Computed values

Compound; Space group; System; Theory; Remark; top zone-centre optical mode [cm^-1]
zinc cyanamide (ZnCN2); R-3m; -; DFT-PBEsol; without LO-TO splitting; 2084
ZrTi2CuGa2; I4/mmm; -; DFT-r2SCAN; without LO-TO splitting; 297
NiIn2; I4/mcm; on the lattice of IrIn2; DFT-r2SCAN; without LO-TO splitting; 197
Zr2Mo3Ir; R-3m; +1.5% shear strain between [11-20] and [1-100]; PET-MAD-S 1.6 (machine-learned potential); without LO-TO splitting; 296
ordered BeCd0.25Zn0.75Te2; P3m1; -; DFT-PBEsol; without LO-TO splitting; 485
Mg4Zn2S4TeSe; Cm; +1.5% shear strain between [001] and [010]; DFT-PBEsol; without LO-TO splitting; 349
Hf2Zr4B3C; C2; -; DFT-PBEsol; without LO-TO splitting; 587
SrPtZn2; R3m; -; PET-OMat-S (machine-learned potential); without LO-TO splitting; 195